Calculated properties

Ti6Ir5Pt (space group C2/m), 193Ir Mössbauer spectrum
functional: r²SCAN
mean IS (vs. metallic Ir): 1.22 mm/s

monoclinic SmAg(C2O4)(SO4)·2H2O (space group P2_1/c, No. 14)
functional: r²SCAN+rVV10
hole mass m_h at 12 degrees from [101]: 1.6 m0
hole mass m_h at 5 degrees from [10−1]: 3.0 m0
m_h* (∥ b): 32 m0

Na4GeO3 (space group Cc)
functional: r²SCAN
formation energy per atom: -1.58 eV/atom

triclinic silver tin telluride (Ag14Sn2Te9) (space group P-1, No. 2)
functional: r²SCAN + spin-orbit coupling
energy separation of the spin-split valence bands: 0.00 meV
valence-band linear Rashba/Dresselhaus spin-splitting coefficient: 0.00 eV Å
spin splitting of the conduction band: 0.00 meV
SOC-induced spin-splitting parameter α (conduction band): 0.00 eV Å

trigonal potassium strontium plutonium bromide (KSrPuBr6) (space group P-31c, No. 163)
functional: r²SCAN+rVV10 shifted to the HSE06 gap
photon energy at which the direct absorption coefficient reaches 1 μm⁻¹: 5.39 eV
calculated blueshift of the absorption onset from the bandgap: 1.86 eV
photon energy at which the direct absorption coefficient reaches 10 μm⁻¹: 6.02 eV
direct absorption coefficient at 589 nm: 0.00 per μm
theoretical maximum power conversion efficiency of a 0.5 μm thick solar cell from direct absorption: 0.1 %

tetragonal strontium copper tungsten oxide (Sr2CuWO6) (space group I4/mmm, No. 139)
functional: r²SCAN+U
d_NN(W–O): 1.91 angstrom
d_NN(Cu–O): 1.96 angstrom
d_NN(Sr–O): 2.74 angstrom

La6CuAg5 (space group Cmmm)
functional: r²SCAN
avg. Bader charge (La): 1.30 e
avg. Bader charge (Cu): -1.30 e
avg. Bader charge (Ag): -1.30 e

tetragonal intermetallic CsCaBi (space group P4/nmm, No. 129)
functional: r²SCAN+rVV10
EFG tensor eigenvalue V_zz for Cs: -0.39 ×10²¹ V/m²
electric field gradient asymmetry η at the cesium nucleus: 0.00
abs(C_Q) for Cs: 0.032 MHz
Cs NQR frequency ν_NQR (highest line): 0.007 MHz
EFG tensor eigenvalue V_zz for Ca: 1.60 ×10²¹ V/m²
electric field gradient asymmetry η at the calcium nucleus: 0.00